Simulation summary

Task: estimate the PET-MAD-S 1.6 (machine-learned potential) result for a neutral Ta vacancy in TaNb6Pd (space group I4/mmm) (32-atom cell, from the pure elements).
Answer: energy of formation 1.7 eV

Q: What does PBEsol give for a (100) slab of Al1 Ba1 Ga1 Te4 (approximately 8 Å thick, indexed in the ordered unit cell, with S on the outermost Te sites)?
A: The computed energy band gap is 2.2 eV.

Task: estimate the r2SCAN result for the Al<sub>B</sub> defect (site 1 of 3) in B3 Nb2 (space group #15) (substituted fraction x = 1/30).
Answer: energy of substitution 3.4 eV

Task: estimate the PET-OMat-S (machine-learned potential) result for the (110) surface of Hf2VZn (space group P4/mmm) (11.6 Å film).
Answer: surface energy 1.7 J/m2

Q: What does r2SCAN+rVV10 give for the (010) surface of Sr3As2 (space group Immm) (6.0 Å film)?
A: The surface energy is 0.5 J/m2.

Task: estimate the DD-r2SCANH result for a neutral H interstitial in CsSnGaF6 (space group P1) (27-atom cell).
Answer: computed electronic gap between occupied and empty levels 4.429 eV, total magnetic moment per cell 1 μ_B and maximum site-projected spin moment 0.240 μ_B

Task: estimate the PBEsol result for the Al<sub>As</sub> defect in As2 Ir2 Sr1 (space group #139) (substituted fraction x = 1/10).
Answer: electronic DOS in a window of about ±0.4 eV centered on the Fermi energy 0.414 states/eV per atom

Q: What does r2SCAN give for the Ga<sub>Ge</sub> defect (site 3 of 4) in ordered Ge<sub>0.7</sub>Si<sub>0.3</sub> (space group #119) (substituted fraction x = 1/21)?
A: The energy of substitution is 0.3 eV.

Task: estimate the PBEsol result for the Pd<sub>Au</sub> defect (6-fold site) in Au1 In2 Ni2 (space group #156) (substituted fraction x = 1/6).
Answer: energy of substitution 0.0 eV

Q: What does r2SCAN give for N substituting for O (site 2 of 2) in LiC2HO2 (space group P-1) (1 in 16)?
A: The total magnetic moment per cell is 1 μ_B and the maximum site-projected spin moment is 0.472 μ_B.

Q: What does PET-OMat-S (machine-learned potential) give for In1 Se1 Tl1 (100) (space group #12) (slab thickness = 10.8 Å)?
A: The surface energy is 0.1 J/m2.

Q: What does r2SCAN give for Al substituting for Sn (6-fold site) in CuCo2Sn2 (space group Pmma) (12.5% Al)?
A: The electronic DOS in a window of about ±0.4 eV centered on the Fermi energy is 0.578 states/eV per atom, the spin polarization near the Fermi level is -21.04 %, the total magnetic moment per cell is 4.586 μ_B and the maximum site-projected spin moment is 0.992 μ_B.

Task: estimate the PBEsol+U result for a neutral Sr-on-Ti antisite in tetragonal SrTiO3 (space group I4/mcm) (40-atom cell).
Answer: total magnetic moment per cell 2 μ_B and maximum site-projected spin moment 0.407 μ_B

Q: What does MACE-MPA-0 (machine-learned potential) give for Al5 Ba1 Pd2 (space group #71) (remark: without LO-TO splitting)?
A: The highest Γ-point phonon frequency is 394 cm^-1.

Q: What does SevenNet-l3i5 (machine-learned potential) give for NaBa2RuO6 (space group Fm-3m)?
A: The bulk elastic modulus is 83 GPa.

Q: What does r2SCAN give for Zn substituting for Cd (site 3 of 3) in MgCd6Te7 (space group Cm) (1 in 12)?
A: The computed widest band gap in the vicinity of the Fermi level is 1.374 eV and the computed electronic gap between occupied and empty levels is 1.374 eV.